DFT results

Crystal  Symmetry  Case  Theory  Result  measured
O8Si3Sn  #65  +1.12% shear deformation between [010] and [001]  DFT (PBEsol)  hole conductivity effective mass (directional harmonic mean) 1.335 m_e; E_strain 0.431 meV/atom; stress in shear 1.375 GPa  -
orthorhombic zinc silicon nitride  #33  (001) biaxial strain, ε = +0.5%  PBEsol+D3  hole conductivity effective mass (directional harmonic mean) 1.152 m_e; E_strain 0.754 meV/atom; mean in-plane stress σ∥ (positive = tensile) 2.305 GPa  -
Cd3MgSe3Te  #156  -  DFT (PBEsol)  hole conductivity effective mass (directional harmonic mean) 0.298 m_e; shear modulus (VRH average) 13.73 GPa; modulus of elasticity (Hill average) 37.57 GPa; C11 66.76 GPa; C12 39.98 GPa  -
gamma-gallium selenide  -  (0001) biaxial strain, ε = -1.2%  rev-vdW-DF2  hole conductivity effective mass (directional harmonic mean) 0.228 m_e; E_strain 2.645 meV/atom; mean in-plane stress σ∥ (positive = tensile) -1.340 GPa  GaSe (phase not stated): hole mass 0.5 m_e (density-of-states, approximate value, p-type, Hall constant)